Within rev-vdW-DF2, B2 cobalt aluminide [Pm-3m] is found to have a N(E) within ~0.2 eV of E$_{F}$ of 0.429 states/eV per atom, a mean Fermi velocity ⟨v$_{F}$⟩ of 3.195 10⁵ m/s and an E − E(Cm) of -238.9 meV per atom.

Within DFT (PBEsol), monoclinic PtNi$_{3}$Al$_{4}$ [Pm] (+2% uniaxial deformation along [010]) is found to have a N(E) within ~0.2 eV of E$_{F}$ of 0.364 states/eV per atom, an E(ε) − E(0) of 3.343 meV per atom and an axial stress under uniaxial loading (tensile positive) of 4.141 GPa.

hexagonal BiTaSe$_{4}$ [P-6m2] was studied in PBE+D3(BJ), where its N(E) within ~0.2 eV of E$_{F}$ equals 0.750 states/eV per atom.

B20 MnSi [P213] was studied in DFT (PBEsol), where its N(E) within ~0.2 eV of E$_{F}$ equals 0.689 states/eV per atom, its spin polarization around the Fermi energy equals -34.79 % and its max. atomic spin moment m$_{s}$ equals 0.896 μ_B. In experiments on it, the ordered moment is 0.4 μB (B20, for Mn, approximate, helical ordered state).

Within r2SCAN meta-GGA, TaGeSi [Cm] is found to have a N(E) within ~0.2 eV of E$_{F}$ of 0.243 states/eV per atom.

Within DFT (PBE), orthorhombic Fe$_{4}$Co$_{3}$Pt [Cmmm] (-2% uniaxial deformation along [010]) is found to have a N(E) within ~0.2 eV of E$_{F}$ of 0.982 states/eV per atom, a spin polarization around the Fermi energy of -69.62 %, a max. atomic spin moment m$_{s}$ of 2.815 μ_B, an E(ε) − E(0) of 1.021 meV per atom and an axial stress under uniaxial loading (tensile positive) of -1.560 GPa.

Within PBE+D3(BJ), trigonal VSn$_{2}$S$_{6}$ [P-3m1] is found to have a N(E) within ~0.2 eV of E$_{F}$ of 0.293 states/eV per atom, a spin polarization around the Fermi energy of 85.69 % and a max. atomic spin moment m$_{s}$ of 1.150 μ_B.

trigonal GeSSe [P3m1] was studied in WC, where its N(E) within ~0.2 eV of E$_{F}$ equals 0.222 states/eV per atom.

Within optB88-vdW, monoclinic TaHfSe$_{4}$ [P2/m] ([010], [001] shear strain component = +2.25%) is found to have a N(E) within ~0.2 eV of E$_{F}$ of 0.362 states/eV per atom.

B8 beryllium telluride was studied in RPBE, where its N(E) within ~0.2 eV of E$_{F}$ equals 0.155 states/eV per atom and its mean Fermi velocity ⟨v$_{F}$⟩ equals 5.903 10⁵ m/s.

Within r2SCAN meta-GGA, FeNiB2 [Amm2] (+1.5% shear strain between [001] and [010]) is found to have a N(E) within ~0.2 eV of E$_{F}$ of 0.264 states/eV per atom, a mean Fermi velocity ⟨v$_{F}$⟩ of 4.656 10⁵ m/s, a spin polarization around the Fermi energy of 17.92 % and a max. atomic spin moment m$_{s}$ of 1.525 μ_B.

Within DFT (PBE), Ti6GaSb [P-6m2] (at 10 GPa) is found to have a N(E) within ~0.2 eV of E$_{F}$ of 0.967 states/eV per atom.

tetragonal Ag$_{2}$CuGa [P4/mmm] (under 16 GPa) was studied in DFT (PBE), where its N(E) within ~0.2 eV of E$_{F}$ equals 0.281 states/eV per atom.

Within DFT-LDA, orthorhombic HfMnSi$_{2}$ [Pmn2$_{1}$] is found to have a N(E) within ~0.2 eV of E$_{F}$ of 0.453 states/eV per atom, a spin polarization around the Fermi energy of 43.15 % and a max. atomic spin moment m$_{s}$ of 0.990 μ_B.

In2Ga2As3F3 [R3] (on the lattice of In2Ga2P3F3) was studied in DFT (PBE), where its N(E) within ~0.2 eV of E$_{F}$ equals 0.200 states/eV per atom.

rhombohedral Nb$_{2}$CO [R-3m] (+2% strain along [1-100], no Poisson relaxation) was studied in DFT (PBEsol), where its N(E) within ~0.2 eV of E$_{F}$ equals 0.306 states/eV per atom, its mean Fermi velocity ⟨v$_{F}$⟩ equals 7.050 10⁵ m/s, its E(ε) − E(0) equals 5.611 meV per atom and its axial stress under uniaxial loading (tensile positive) equals 7.973 GPa.

orthorhombic ZrTiSi$_{4}$ [Amm2] (+2.4% biaxial strain parallel to (001), zero out-of-plane strain) was studied in DFT (PBEsol), where its N(E) within ~0.2 eV of E$_{F}$ equals 0.263 states/eV per atom, its E(ε) − E(0) equals 19.52 meV per atom and its mean in-plane stress (negative in compression) equals 8.110 GPa.

Within rSCAN, orthorhombic FeCoNi$_{2}$B$_{4}$ [Pmm2] ([100], [010] shear strain component = +4.5%) is found to have a N(E) within ~0.2 eV of E$_{F}$ of 0.339 states/eV per atom, a spin polarization around the Fermi energy of 5.16 % and a max. atomic spin moment m$_{s}$ of 1.712 μ_B.

Within DFT (PBE), trigonal NbZr$_{2}$O$_{6}$ [P-3m1] (-1% (11-20) biaxial strain) is found to have a N(E) within ~0.2 eV of E$_{F}$ of 0.656 states/eV per atom, an E(ε) − E(0) of 2.605 meV per atom and a mean in-plane stress (negative in compression) of -3.708 GPa.

Within rev-vdW-DF2, tetragonal ZnFeSe$_{2}$ [P-4m2] (remark: not the ground state) is found to have a N(E) within ~0.2 eV of E$_{F}$ of 0.878 states/eV per atom, a mean Fermi velocity ⟨v$_{F}$⟩ of 1.462 10⁵ m/s, a spin polarization around the Fermi energy of -75.59 % and a max. atomic spin moment m$_{s}$ of 3.185 μ_B.

1T-PtSe2 [P-3m1] was studied in r²SCAN+rVV10 (remark: doubtful: it relaxed to a cell whose proportions differ from the given one's by over 8%), where its N(E) within ~0.2 eV of E$_{F}$ equals 0.108 states/eV per atom.

Within r²SCAN+SOC, cubic palladium [Fm-3m] is found to have a N(E) within ~0.2 eV of E$_{F}$ of 2.018 states/eV per atom and a mean Fermi velocity ⟨v$_{F}$⟩ of 2.877 10⁵ m/s.

tetragonal MgAlSi [P4/nmm] was studied in DFT (PBE), where its N(E) within ~0.2 eV of E$_{F}$ equals 0.346 states/eV per atom.

CSi3 [P3m1] was studied in r2SCAN meta-GGA, where its N(E) within ~0.2 eV of E$_{F}$ equals 0.148 states/eV per atom.